First-principles data

CaRhAs₂ [Pnma, no. 62] was studied in DFT-r2SCAN, where its unscreened plasma frequency equals 3.01 eV, its rms Fermi velocity ⟨v_F²⟩^(1/2) equals 4.00 ×10⁵ m/s, its interconnect figure of merit ρλ equals 24.2 ×10⁻¹⁶ Ω m², its ħω_p,min equals 1.24 eV, its highest plasma frequency ωp in any direction equals 3.70 eV and its product of resistivity and electron mean free path along the most favourable axis equals 15.7 ×10⁻¹⁶ Ω m².

YbPt₃Ga₂ [P6/mmm, no. 191] was studied in DFT-r2SCAN, where its unscreened plasma frequency equals 4.13 eV, its rms Fermi velocity ⟨v_F²⟩^(1/2) equals 5.27 ×10⁵ m/s, its interconnect figure of merit ρλ equals 17.4 ×10⁻¹⁶ Ω m², its ħω_p,min equals 2.48 eV, its highest plasma frequency ωp in any direction equals 6.23 eV and its product of resistivity and electron mean free path along the most favourable axis equals 8.28 ×10⁻¹⁶ Ω m².

Within DFT-r2SCAN, LaNi₃Ga₄ [P4/mmm, no. 123] is found to have an unscreened plasma frequency of 5.24 eV, an rms Fermi velocity ⟨v_F²⟩^(1/2) of 5.44 ×10⁵ m/s, an interconnect figure of merit ρλ of 10.1 ×10⁻¹⁶ Ω m², a ħω_p,min of 3.53 eV, a highest plasma frequency ωp in any direction of 5.91 eV and a product of resistivity and electron mean free path along the most favourable axis of 8.15 ×10⁻¹⁶ Ω m².

Within r2SCAN+rVV10, PtTe [R-3m] is found to have an unscreened plasma frequency of 4.73 eV, an rms Fermi velocity ⟨v_F²⟩^(1/2) of 6.55 ×10⁵ m/s, an interconnect figure of merit ρλ of 14.8 ×10⁻¹⁶ Ω m², a ħω_p,min of 3.03 eV, a highest plasma frequency ωp in any direction of 5.39 eV and a product of resistivity and electron mean free path along the most favourable axis of 11.6 ×10⁻¹⁶ Ω m².

Within DFT-r2SCAN, TiRhPtZn [F-43m, no. 216] is found to have an unscreened plasma frequency of 4.50 eV, an rms Fermi velocity ⟨v_F²⟩^(1/2) of 3.71 ×10⁵ m/s and an interconnect figure of merit ρλ of 9.88 ×10⁻¹⁶ Ω m².

Within DFT-r2SCAN, SrAgIn4 [Cmcm] is found to have an unscreened plasma frequency of 4.56 eV, an rms Fermi velocity ⟨v_F²⟩^(1/2) of 8.10 ×10⁵ m/s, an interconnect figure of merit ρλ of 20.7 ×10⁻¹⁶ Ω m², a ħω_p,min of 4.07 eV, a highest plasma frequency ωp in any direction of 5.13 eV and a product of resistivity and electron mean free path along the most favourable axis of 17.7 ×10⁻¹⁶ Ω m².

Within r2SCAN+rVV10, Cs2Mo3As3 [P-6m2] is found to have an unscreened plasma frequency of 1.51 eV, an rms Fermi velocity ⟨v_F²⟩^(1/2) of 2.64 ×10⁵ m/s, an interconnect figure of merit ρλ of 65.2 ×10⁻¹⁶ Ω m², a ħω_p,min of 0.61 eV, a highest plasma frequency ωp in any direction of 2.47 eV and a product of resistivity and electron mean free path along the most favourable axis of 27.6 ×10⁻¹⁶ Ω m².

Sc5Ni4Pt [P4/mmm] was studied in DFT-r2SCAN, where its unscreened plasma frequency equals 6.16 eV, its rms Fermi velocity ⟨v_F²⟩^(1/2) equals 6.05 ×10⁵ m/s, its interconnect figure of merit ρλ equals 8.11 ×10⁻¹⁶ Ω m², its ħω_p,min equals 5.82 eV, its highest plasma frequency ωp in any direction equals 6.32 eV and its product of resistivity and electron mean free path along the most favourable axis equals 7.67 ×10⁻¹⁶ Ω m².

Within DFT-r2SCAN, Cu5Ga [P-62m] is found to have an unscreened plasma frequency of 8.06 eV, an rms Fermi velocity ⟨v_F²⟩^(1/2) of 10.6 ×10⁵ m/s, an interconnect figure of merit ρλ of 8.26 ×10⁻¹⁶ Ω m², a ħω_p,min of 7.58 eV, a highest plasma frequency ωp in any direction of 8.94 eV and a product of resistivity and electron mean free path along the most favourable axis of 6.87 ×10⁻¹⁶ Ω m².

CaPdAuBi [F-43m, no. 216] was studied in DFT-r2SCAN, where its unscreened plasma frequency equals 4.37 eV, its rms Fermi velocity ⟨v_F²⟩^(1/2) equals 7.17 ×10⁵ m/s and its interconnect figure of merit ρλ equals 19.0 ×10⁻¹⁶ Ω m².

LiPt [P-6m2, no. 187] was studied in DFT-r2SCAN, where its unscreened plasma frequency equals 7.14 eV, its rms Fermi velocity ⟨v_F²⟩^(1/2) equals 9.66 ×10⁵ m/s, its interconnect figure of merit ρλ equals 9.62 ×10⁻¹⁶ Ω m², its ħω_p,min equals 3.43 eV, its highest plasma frequency ωp in any direction equals 8.40 eV and its product of resistivity and electron mean free path along the most favourable axis equals 7.10 ×10⁻¹⁶ Ω m².

ZrTi2N4 [Cmcm] was studied in DFT-r2SCAN, where its unscreened plasma frequency equals 1.26 eV, its rms Fermi velocity ⟨v_F²⟩^(1/2) equals 3.20 ×10⁵ m/s, its interconnect figure of merit ρλ equals 103 ×10⁻¹⁶ Ω m², its ħω_p,min equals 1.01 eV, its highest plasma frequency ωp in any direction equals 1.50 eV and its product of resistivity and electron mean free path along the most favourable axis equals 68.1 ×10⁻¹⁶ Ω m².

Within DFT-r2SCAN, Sc₂SiS [Cmcm, no. 63] is found to have an unscreened plasma frequency of 3.04 eV, an rms Fermi velocity ⟨v_F²⟩^(1/2) of 3.84 ×10⁵ m/s, an interconnect figure of merit ρλ of 21.3 ×10⁻¹⁶ Ω m², a ħω_p,min of 2.66 eV, a highest plasma frequency ωp in any direction of 3.55 eV and a product of resistivity and electron mean free path along the most favourable axis of 15.0 ×10⁻¹⁶ Ω m².

TaNb₄Si₃ [I4/mcm, no. 140] was studied in DFT-r2SCAN, where its unscreened plasma frequency equals 2.76 eV, its rms Fermi velocity ⟨v_F²⟩^(1/2) equals 3.24 ×10⁵ m/s, its interconnect figure of merit ρλ equals 23.1 ×10⁻¹⁶ Ω m², its ħω_p,min equals 2.59 eV, its highest plasma frequency ωp in any direction equals 2.84 eV and its product of resistivity and electron mean free path along the most favourable axis equals 20.9 ×10⁻¹⁶ Ω m².

CaAl3Si [I4mm] was studied in DFT-r2SCAN, where its unscreened plasma frequency equals 5.58 eV, its rms Fermi velocity ⟨v_F²⟩^(1/2) equals 7.46 ×10⁵ m/s, its interconnect figure of merit ρλ equals 13.1 ×10⁻¹⁶ Ω m², its ħω_p,min equals 3.57 eV, its highest plasma frequency ωp in any direction equals 6.35 eV and its product of resistivity and electron mean free path along the most favourable axis equals 10.6 ×10⁻¹⁶ Ω m².

SrInBi [Pnma] was studied in r2SCAN+rVV10, where its unscreened plasma frequency equals 1.33 eV, its rms Fermi velocity ⟨v_F²⟩^(1/2) equals 3.60 ×10⁵ m/s, its interconnect figure of merit ρλ equals 113 ×10⁻¹⁶ Ω m², its ħω_p,min equals 1.02 eV, its highest plasma frequency ωp in any direction equals 1.63 eV and its product of resistivity and electron mean free path along the most favourable axis equals 76.8 ×10⁻¹⁶ Ω m².

Within DFT-r2SCAN, Y2FePt4Ge3 [P-4m2] is found to have an unscreened plasma frequency of 3.46 eV, an rms Fermi velocity ⟨v_F²⟩^(1/2) of 4.69 ×10⁵ m/s, an interconnect figure of merit ρλ of 20.0 ×10⁻¹⁶ Ω m², a ħω_p,min of 0.86 eV, a highest plasma frequency ωp in any direction of 4.20 eV and a product of resistivity and electron mean free path along the most favourable axis of 13.6 ×10⁻¹⁶ Ω m².

LaAgSi [P6₃/mmc, no. 194] was studied in DFT-r2SCAN, where its unscreened plasma frequency equals 1.90 eV, its rms Fermi velocity ⟨v_F²⟩^(1/2) equals 4.73 ×10⁵ m/s, its interconnect figure of merit ρλ equals 71.4 ×10⁻¹⁶ Ω m², its ħω_p,min equals 0.97 eV, its highest plasma frequency ωp in any direction equals 2.22 eV and its product of resistivity and electron mean free path along the most favourable axis equals 54.5 ×10⁻¹⁶ Ω m².

gamma-MoC [P-6m2] was studied in DFT-r2SCAN, where its unscreened plasma frequency equals 4.23 eV, its rms Fermi velocity ⟨v_F²⟩^(1/2) equals 6.10 ×10⁵ m/s, its interconnect figure of merit ρλ equals 17.2 ×10⁻¹⁶ Ω m², its ħω_p,min equals 3.90 eV, its highest plasma frequency ωp in any direction equals 4.39 eV and its product of resistivity and electron mean free path along the most favourable axis equals 15.9 ×10⁻¹⁶ Ω m².

Within DFT-r2SCAN, BaPtCu2 [R3m] is found to have an unscreened plasma frequency of 4.77 eV, an rms Fermi velocity ⟨v_F²⟩^(1/2) of 6.48 ×10⁵ m/s, an interconnect figure of merit ρλ of 14.9 ×10⁻¹⁶ Ω m², a ħω_p,min of 2.93 eV, a highest plasma frequency ωp in any direction of 5.46 eV and a product of resistivity and electron mean free path along the most favourable axis of 11.6 ×10⁻¹⁶ Ω m².

Within DFT-r2SCAN, La₂RhIrAl₄ [Amm2, no. 38] is found to have an unscreened plasma frequency of 3.65 eV, an rms Fermi velocity ⟨v_F²⟩^(1/2) of 4.14 ×10⁵ m/s, an interconnect figure of merit ρλ of 16.8 ×10⁻¹⁶ Ω m², a ħω_p,min of 3.30 eV, a highest plasma frequency ωp in any direction of 4.00 eV and a product of resistivity and electron mean free path along the most favourable axis of 14.8 ×10⁻¹⁶ Ω m².

Within DFT-r2SCAN, Y₂Au₄ZnGa₃ [P-4m2, no. 115] is found to have an unscreened plasma frequency of 5.18 eV, an rms Fermi velocity ⟨v_F²⟩^(1/2) of 6.80 ×10⁵ m/s, an interconnect figure of merit ρλ of 13.3 ×10⁻¹⁶ Ω m², a ħω_p,min of 4.15 eV, a highest plasma frequency ωp in any direction of 5.62 eV and a product of resistivity and electron mean free path along the most favourable axis of 11.2 ×10⁻¹⁶ Ω m².

Nb₄CoRu₅ [C2/m, no. 12] was studied in DFT-r2SCAN, where its unscreened plasma frequency equals 3.08 eV, its rms Fermi velocity ⟨v_F²⟩^(1/2) equals 3.68 ×10⁵ m/s, its interconnect figure of merit ρλ equals 20.7 ×10⁻¹⁶ Ω m², its ħω_p,min equals 2.65 eV, its highest plasma frequency ωp in any direction equals 3.37 eV and its product of resistivity and electron mean free path along the most favourable axis equals 17.4 ×10⁻¹⁶ Ω m².

Nb₄Ga₂C [Fd-3m, no. 227] was studied in DFT-r2SCAN, where its unscreened plasma frequency equals 2.58 eV, its rms Fermi velocity ⟨v_F²⟩^(1/2) equals 3.52 ×10⁵ m/s and its interconnect figure of merit ρλ equals 27.6 ×10⁻¹⁶ Ω m².

La₃Mn₂N₅ [Immm, no. 71] was studied in DFT-r2SCAN, where its unscreened plasma frequency equals 0.77 eV, its rms Fermi velocity ⟨v_F²⟩^(1/2) equals 1.50 ×10⁵ m/s, its interconnect figure of merit ρλ equals 129 ×10⁻¹⁶ Ω m², its ħω_p,min equals 0.63 eV, its highest plasma frequency ωp in any direction equals 0.90 eV and its product of resistivity and electron mean free path along the most favourable axis equals 99.6 ×10⁻¹⁶ Ω m².

Within DFT-r2SCAN, Ba3Au4Sn4 [Immm] is found to have an unscreened plasma frequency of 3.28 eV, an rms Fermi velocity ⟨v_F²⟩^(1/2) of 4.52 ×10⁵ m/s, an interconnect figure of merit ρλ of 22.9 ×10⁻¹⁶ Ω m², a ħω_p,min of 1.97 eV, a highest plasma frequency ωp in any direction of 3.95 eV and a product of resistivity and electron mean free path along the most favourable axis of 17.1 ×10⁻¹⁶ Ω m².

Li₃Si₉B₃₆C [R3m, no. 160] was studied in DFT-r2SCAN, where its unscreened plasma frequency equals 1.89 eV, its rms Fermi velocity ⟨v_F²⟩^(1/2) equals 2.21 ×10⁵ m/s, its interconnect figure of merit ρλ equals 33.0 ×10⁻¹⁶ Ω m², its ħω_p,min equals 1.66 eV, its highest plasma frequency ωp in any direction equals 1.99 eV and its product of resistivity and electron mean free path along the most favourable axis equals 30.1 ×10⁻¹⁶ Ω m².

Y₂Ni₃RhP₄ [P-4m2, no. 115] was studied in DFT-r2SCAN, where its unscreened plasma frequency equals 3.44 eV, its rms Fermi velocity ⟨v_F²⟩^(1/2) equals 4.31 ×10⁵ m/s, its interconnect figure of merit ρλ equals 19.9 ×10⁻¹⁶ Ω m², its ħω_p,min equals 2.62 eV, its highest plasma frequency ωp in any direction equals 3.78 eV and its product of resistivity and electron mean free path along the most favourable axis equals 15.7 ×10⁻¹⁶ Ω m².

Within DFT-r2SCAN, PtAgAu₂Sn₆ [P2₁/c, no. 14] is found to have an unscreened plasma frequency of 3.97 eV, an rms Fermi velocity ⟨v_F²⟩^(1/2) of 6.19 ×10⁵ m/s, an interconnect figure of merit ρλ of 20.8 ×10⁻¹⁶ Ω m², a ħω_p,min of 3.72 eV, a highest plasma frequency ωp in any direction of 4.38 eV and a product of resistivity and electron mean free path along the most favourable axis of 17.8 ×10⁻¹⁶ Ω m².

Within DFT-r2SCAN, LaMn₂Si [R3m, no. 160] is found to have an unscreened plasma frequency of 1.25 eV, an rms Fermi velocity ⟨v_F²⟩^(1/2) of 1.47 ×10⁵ m/s, an interconnect figure of merit ρλ of 63.4 ×10⁻¹⁶ Ω m², a ħω_p,min of 0.71 eV, a highest plasma frequency ωp in any direction of 1.45 eV and a product of resistivity and electron mean free path along the most favourable axis of 48.8 ×10⁻¹⁶ Ω m².

YTi₂Zn₉ [R-3m, no. 166] was studied in DFT-r2SCAN, where its unscreened plasma frequency equals 3.71 eV, its rms Fermi velocity ⟨v_F²⟩^(1/2) equals 5.00 ×10⁵ m/s, its interconnect figure of merit ρλ equals 19.1 ×10⁻¹⁶ Ω m², its ħω_p,min equals 3.56 eV, its highest plasma frequency ωp in any direction equals 3.78 eV and its product of resistivity and electron mean free path along the most favourable axis equals 18.5 ×10⁻¹⁶ Ω m².

Sr₃Cd₈Ge₄ [I4/mmm, no. 139] was studied in DFT-r2SCAN, where its unscreened plasma frequency equals 3.91 eV, its rms Fermi velocity ⟨v_F²⟩^(1/2) equals 8.17 ×10⁵ m/s, its interconnect figure of merit ρλ equals 27.5 ×10⁻¹⁶ Ω m², its ħω_p,min equals 1.79 eV, its highest plasma frequency ωp in any direction equals 4.61 eV and its product of resistivity and electron mean free path along the most favourable axis equals 19.9 ×10⁻¹⁶ Ω m².